r2SCAN meta-GGA gives Hf6O in R-3, rhombohedral a formation energy from the elements of -0.87 eV/atom. r2SCAN meta-GGA gives the (11-20) surface of Ta5W2 in R-3m a work function φ of 4.87 eV. r²SCAN0 gives Ba3Lu4O9 in R32 (remark: without LO-TO splitting) a highest Γ-point phonon frequency of 708 cm⁻¹. r2SCAN meta-GGA predicts that YAlGeO5 in Pbam, orthorhombic has a G of 107 GPa and a tensile modulus of 273 GPa. r2SCAN meta-GGA predicts that α-Zr2O(PO4)2 in C2/m has a computed E_gap of 4.88 eV. HSE06 hybrid DFT predicts that In4AsP3 in Amm2, orthorhombic (temperature: 300) has a c-axis lattice thermal conductivity at 300 K from the Boltzmann transport equation with HSE06 of 40.40 W/m-K. r2SCAN meta-GGA gives the (103) surface of LiSrIn4 in Immm a work function φ of 3.71 eV. r2SCAN meta-GGA gives the Nb6Si5 (001) surface in Ibam, orthorhombic a work function φ of 3.56 eV. r2SCAN meta-GGA gives SrGe3 in I4/mmm, tetragonal a formation energy from the elements of -0.29 eV/atom. GGA-PBEsol predicts that kesterite Ag2ZnSnTe4 (temperature: 300) has a 4ph share of the total scattering rate of heat-carrying phonons in a PBEsol phonon BTE calculation at 300 K of 26.0 % and a mean free path at which the normalised cumulative κph reaches 0.5 at 300 K in PBEsol BTE calculations of 118.4 nm. r2SCAN meta-GGA gives the Hf5N2 (0001) surface in R-3m, rhombohedral a surface energy of 2.09 J m⁻². r²SCAN+rVV10 gives Cd2GeI6 in R-3m, rhombohedral a G of 9 GPa and a tensile modulus of 24 GPa.